{"compound": "rhombohedral Fe₃NPt", "space_group": "R-3m, no. 166", "system": "C on the N site, 1 of 7 replaced", "method": "HSE06", "net spin moment of the cell [μB]": 65.36, "largest spin moment on one atom [μB]": 3.171}
{"compound": "TaNb3Se3S3", "space_group": "Pm", "method": "PBEsol", "bulk modulus [GPa]": 93}
{"compound": "Ga₃RhSn₂Y₃", "system": "(10-10) film, approximately 12 Å thick, indexed in the ordered unit cell, with Ge on the outermost Sn sites", "method": "HSE06", "work function [eV]": 3.2}
{"compound": "monoclinic As₇Ga₄In₄Sb", "space_group": "Pm, no. 6", "system": "Pb on the In site (site 4 of 4), 1 of 8 replaced", "method": "LDA", "remark": "doubtful: it includes the strain energy of another functional's geometry", "substitution energy [eV]": 1.1}
{"compound": "monoclinic Al₄AsGa₂Sb₅", "space_group": "C2, no. 5", "system": "neutral vacant Sb site (site 1 of 5), cell size N_atoms = 36", "method": "r²SCAN", "remark": "doubtful: the moment doesn't fit the electron count, so bands are partly filled on this k-mesh", "calculated gap between filled and empty levels [eV]": 0.000}
{"compound": "monoclinic Ge₅Nb₄Pt₅", "space_group": "C2, no. 5", "system": "neutral vacant Pt site (8-fold site), cell size N_atoms = 28", "method": "PBEsol", "calculated widest gap near the Fermi level [eV]": 0.620, "calculated gap between filled and empty levels [eV]": 0.620}
{"compound": "monoclinic In₃P₂Sb", "space_group": "Cm, no. 8", "system": "Ga on the In site (site 1 of 6), 1 of 18 replaced", "method": "r²SCAN", "lattice constant a [Å]": 14.34, "lattice constant b [Å]": 4.298, "lattice constant c [Å]": 12.23, "mean distance from the doped site to its 4 nearest neighbours [Å]": 2.512, "change in volume per atom [%]": -1.192}
{"compound": "monoclinic HgP₂(11-20)", "space_group": "Cm, no. 8", "system": "8.3 Å thick film", "method": "r2SCAN+SOC", "remark": "doubtful", "work function [eV]": 4.8}